trigonal V₃Nb₂TaN₆ [P31m, no. 157] | r2SCAN (remark: doubtful: it includes the strain energy of another functional's geometry) | ΔE_mix vs. P3m1 NbVN₂ and P3m1 TaVN₂: -0.481 meV atom⁻¹